DFT results

formula  space group  system  functional  remark  result
reaction N2H4* → 2 NH2* on Ru(10-15) precovered with 1.2 chd per nm²  -  1.69 nm² cell, chd: 1,3-cyclohexadiene  rev-vdW-DF2  this method missed its lab check on clean surfaces' barriers; any barrier to entering the layer is left out  E$_a$,app (from the gas-phase reactant) -1.40 eV
fluorine-passivated Si(100)-2×1 surface with one fluorine atom on each dimer atom  -  etch step (*Si)2SnF2 → the surface without it + SnF2(g) (SnF2 leaving; once the site has reacted with 1 F2; Sn in place of the reacting Si atom), 1.18 nm² slab model  HSE06-D3(BJ)//r²SCAN+rVV10  its k-points omit Γ, so the gap may be too wide; the saddle covers only a later part of the step; the saddle may be that of another motion  theoretical electronic band gap of the thin slab in the transition structure, with surface states included 1.45 eV
beta-Ga2O3  C2/m  Hf on Ga's site next to a vacancy of Ga, in its lowest form at each charge  r²SCAN  the supercell may bias an open shell's anisotropy; not checked against measurements  P$_{min}$ (q = 0), lowest principal value of the elastic dipole tensor P$_{ij}$ (P > 0 for expansion) -0.2 eV; second-largest principal component of the elastic dipole tensor for charge state 0 (positive if the defect expands the lattice) 2.2 eV; P$_1$ in the 0 charge state (elastic dipole principal values ordered P$_1$ ≥ P$_2$ ≥ P$_3$, positive for dilatation of the crystal) 10.2 eV
Mo(acac)3* → Mo(acac)2* + acac* on B-precovered Mo(110) (24.0 B/nm²)  -  1.75 nm² cell, acac: acetylacetonate  r²SCAN+rVV10//rev-vdW-DF2  the same calculation in rev-vdW-DF2 missed its lab check on clean surfaces' barriers; the search may have missed a lower arrangement of the layer; DFT didn't follow the whole path; it binds differently on the clean surface  transition-state energy relative to that on the clean surface, both referenced to the gas phase 4.41 eV
a-In–Ga–Zn–O with cation ratio In:Ga:Zn = 2:1:3  -  O atom (bonded to 3 In and 1 Zn; 3.15 Å from the defect) at an O vacancy holding two H (charge +2; as one H on metal and a hydroxyl; the missing O was bonded to 3 In and 1 Zn; nearest metals In at 2.0 Å, Zn at 2.3 Å, In at 2.4 Å, In at 2.8 Å and Zn at 2.8 Å)  HSE06 on r²SCAN geometries  such values missed their lab check; a learned potential made the glass  oxygen-17 quadrupolar coupling C_Q 2.66 MHz
amorphous oxide of In and Ga in the atomic ratio 1:5  -  O atom (bonded to 1 In and 2 Ga; 2.62 Å from the defect) at interstitial H (charge -1; as a hydroxyl; nearest metals Ga at 2.6 Å, Ga at 2.6 Å, Ga at 2.7 Å, Ga at 2.8 Å and Ga at 3.0 Å)  r²SCAN  such values missed their lab check; a learned potential made the glass; metals trap two of the electrons, and in HSE06 such forms are almost never as stable as charge +1; includes a lasting rearrangement of the glass; the sign means little, as η is near 1  oxygen-17 quadrupolar coupling C_Q 5.09 MHz; electric field gradient asymmetry parameter 0.98
orthorhombic HfO$_2$  Pca2$_1$, No. 29  tungsten incorporated on the hafnium sublattice (W$_{Hf}$), net magnetization 2 μB (q = 0), 3 μB (q = -1)  HISS + one-dimensional multiphonon theory with HSE06 coupling  a lower electronic state was found; such values missed their lab check badly, and real capture can be far faster  direct nonradiative multiphonon electron capture cross section at room temperature, initial charge state 0 4.6e-15 cm²
conversion of H$_2$O and GeH(GeH$_3$)(SiH$_3$)$_2$ to H$_2$ and Ge(OH)(GeH$_3$)(SiH$_3$)$_2$ in an aqueous medium  -  undissociated species, c = 1 mol/L, pure H2O as implicit solvent only  ωB97M-V/C-PCM//B3LYP-D4  checked against only a few measurements  G(products) − G(reactants) at 25 °C 10.7 kJ mol⁻¹
isolated indium adatom on TiN(111) with NH groups filling all nitrogen sites of the next growth layer  -  -  rev-vdW-DF2  the same calculation in r2SCAN+rVV10 missed its lab check on metal adatoms; an idealized termination  adsorption energy relative to the free atom (negative = bound) -1.898 eV
AlSb:Cd (F-43m, [Cd] = 1.1×10²¹ cm⁻³, 6.25% of the Al sublattice)  -  without spin-orbit coupling, r2SCAN+rVV10 cell size and shape kept as before doping, periodically spaced neutral dopants  HSE06 on r²SCAN geometries  this method missed its lab check  optical hole mass with E$_F$ shifted rigidly in the undoped host bands to give the same hole count 0.437 m_0; unscreened plasma energy E$_p$ for an equal density of holes in the frozen band structure of the undoped crystal 1.84 eV
reaction Zr(CH3O)(MeCp)2* → Zr(MeCp)2* + CH3O* on Si-terminated ZrSi2(021) (axes c < a < b)  -  -  rev-vdW-DF2  this method puts whole depositions too far uphill  reaction energy with each species adsorbed separately -0.60 eV
polar Pca2_1 Hf$_{0.5}$Zr$_{0.5}$O$_2$(111) slab between the (0001) faces of two ruthenium electrodes shorted together  -  6 cation layers thick, ordered cation sublattice, hcp Ru matched to the film's in-plane cell, single-domain model with abrupt interfaces, polarization taken relative to cubic fluorite, Mo-substituted first electrode plane at the top interface, polarization pointing toward that interface  LDA on r²SCAN+rVV10 geometries  the same calculation in HSE06 missed its lab check  Φ$_n$ (P pointing away from the interface) 1.45 eV; electron SBH at the interface on the head side of the polarization vector 1.05 eV; hole Schottky barrier height with polarization pointing away from the interface 2.52 eV; E$_F$ − E$_V$ at the interface that the polarisation points towards 2.92 eV
rutile O$_2$Sn  -  bismuth incorporated on the tin sublattice (Bi$_{Sn}$), net magnetization 1 μB (q = 0), 0 μB (q = -1)  HISS  such values missed their lab check  emission FWHM at 0 K for hole capture in charge state -1 0.55 eV
4H-CSi  P6$_3$mc, No. 186  platinum incorporated on the silicon sublattice (Pt$_{Si}$), 4H polytype, charge 0, spin 1, on the hexagonal site of Si, about Cs symmetry, nucleus: Si with 4 C at 1.85 to 1.89 Å, 3.13 Å from the atom with the most spin, mean of 2 alike  r²SCAN on HSE06 geometries  the ground state is unsure  Voronoi spin population of the atom 0.025 electrons
gas-phase dissociation FeCpMe(CO)2 → FeCp(CO)2 + CH3  -  -  PBE0-D3(BJ)//ωB97X-D3(BJ)  not checked against measurements  bond dissociation energy (BDE) at 0 K 1.68 eV
corundum (Al$_2$O$_3$)  -  carbon incorporated on the aluminum sublattice paired with gallium incorporated on the aluminum sublattice (C$_{Al}$–Ga$_{Al}$), most stable geometry for each charge state  HSE06  not checked against measurements  ΔE^f (q = +1, E$_F$ = E$_v$, hydrostatic, ΔV/V$_0$ = -1.5%) 121 meV; ΔE^f (q = +1, E$_F$ = E$_v$, hydrostatic, ΔV/V$_0$ = +1.5%) -129 meV; change in defect formation energy at -2% biaxial strain in the (001) plane for charge state +1, with the Fermi level at the VBM 69 meV; change in defect formation energy at +2% biaxial strain in the (001) plane for charge state +1, with the Fermi level at the VBM 74 meV; formation energy at -1% strain under [100] uniaxial stress relative to the unstrained crystal, charge state +1, energetically most favourable orientation, Fermi level at the valence band maximum 11 meV; formation energy at +1% strain under [100] uniaxial stress relative to the unstrained crystal, charge state +1, energetically most favourable orientation, Fermi level at the valence band maximum 11 meV
bare anatase TiO2(101)  -  surface Ti atom (bonded to 5 O, and to F of the adsorbate; 0.8 Å below the adsorbate-free surface's top heavy atom) beside intact adsorbed hexafluoroacetylacetone (enol), coverage 0.86 per nm²  HSE06 ΔSCF on r²SCAN+rVV10 geometries  its lab check passed, but had no case like this; at best metastable, as a reacted form is lower; less sure, as electrons probably drifted into a level that the hole pulls down; less sure for a transition metal in a compound  XPS chemical shift of Ti 2p3/2 from the substrate component -0.23 eV
SiO2 on Si(001)  -  added B atom (bonded to 1 H at 1.39 Å and 3 Si at 2.06 to 2.07 Å; 3.9 Å into the Si from the interface) at B on Si's site with added H (charge 0; 3.5 Å into the Si from the interface) in a stack  HSE06  one small model of the interface  IAO partial charge on B in the ground state -0.58 e
aqueous cleavage of the Si-As bond of SiH2(OH)-AsH2 (a cluster model of arsenic-doped silicon) by acid hydrolysis with H3O⁺  -  3 extra explicit H2O, [etchant] = 1 M, associative pathway  ωB97M-V/SMD//B3LYP-D4  this method missed its lab check; the vibrations don't confirm a saddle; probably too high, as the hydronium must stay beside the bond  ΔG(isolated reactants → TS3) at 25 °C with Si-As bond breaking and H transfer in TS3 45.0 kJ mol⁻¹
the gas-phase dissociative ionization e⁻ + BMe2(CH2SiMe3) → BMe(CH2SiMe3) + CH3⁺ + 2 e⁻  -  -  B2GP-PLYP-D3(BJ)//ωB97X-D3(BJ)  not checked against measurements  thermochemical reaction threshold ΔE(0 K) 14.09 eV
(100) germanium substrate, originally bare with buckled dimers in a p(2×2) pattern, that has taken up 18.8 × 10¹⁴ O atoms cm⁻²  -  recoil ejection of GeO from the surface, kick along the outward normal to the group GeO as a whole with ligands that it shared with its neighbours, which has 3 Ge-O and 1 O-Ge bonds to the surface and whose Ge lies 1.11 Å below the highest atom, 1.28 nm² cell at 0 K, one trajectory after a recoil of 18.21 eV, the departing fragment being the kicked atoms with any ligands that hung on them, less any that have broken away  r²SCAN molecular dynamics  -  E$_{kin}$,n of the outgoing fragment at 100.11 fs 1.32 eV; E$_{kin}$,n of the outgoing fragment at 134.23 fs 0.67 eV; E$_{kin}$,n of the outgoing fragment at 181.9 fs 0.32 eV
CdTe  -  chlorine incorporated on the tellurium sublattice paired with a hydrogen interstitial (Cl$_{Te}$–H$_{i}$), charge state 0  r²SCAN  such values missed their lab check, which had only other elements  initial-state shift in Cd 3d core-electron binding energy (ΔCEBE) from its perfect-crystal value, for a single atom 2.2 Å from the defect center -0.06 eV; initial-state shift in Cd 3d core-electron binding energy (ΔCEBE) from its perfect-crystal value, for a single atom 2.4 Å from the defect center -0.07 eV; ΔE$_B$(Cd 3d) relative to the perfect crystal (initial state, mean of 2 atoms 3.4 Å from the defect centre) 0.02 eV; ΔE$_B$(Te 3d) relative to the perfect crystal (initial state, mean of 2 atoms 4.3 Å from the defect centre) -0.07 eV; average initial-state Te 3d core-level shift (CLS, binding-energy scale) from pristine bulk for 2 atoms in the shell 4.4 Å from the defect center, lower in value of the shell's 2 environments -0.08 eV; initial-state Te 3d core-level shift (CLS, binding-energy scale) from pristine bulk for one atom in the shell 4.4 Å from the defect center, higher in value of the shell's 2 site classes 0.07 eV
Ir(111)-(2×2)-O (θ = 1/4, fcc sites)  -  N atom (bonded to 2 C and Hf; N-C 1.45 Å, N-Hf 2.09 Å) of intact adsorbed HfCp(NMe2)3, 0.98 nm⁻² coverage  r²SCAN ΔSCF on r²SCAN+rVV10 geometries  not checked against measurements  initial-state part of the N 1s shift (relative to N bonded to 2 C and Hf in gaseous HfCp(NMe2)3, a mean over 3 such atoms, after adding the adsorbate-free surface's work function) 1.58 eV
O vacancy plus H close to the interface between amorphous SiO$_2$ and β-phase Ga$_2$O$_3$(-201)  -  1.0 Å inside β-phase Ga$_2$O$_3$ from interface #1  r²SCAN  one site in one model; the passivant doesn't stay bonded at the defect; its depth differs with its charge; this method missed its lab check  O-H bond length, charge state +3 0.973 angstrom; harmonic wavenumber of the O-H stretching vibration for charge state +3 3669 cm⁻¹; anharmonic O-H stretch wavenumber, charge state +3 3496 cm⁻¹; harmonic O–²H stretching frequency, charge state +3 2671 cm⁻¹; anharmonically corrected O-D stretch wavenumber for charge state +3 2579 cm⁻¹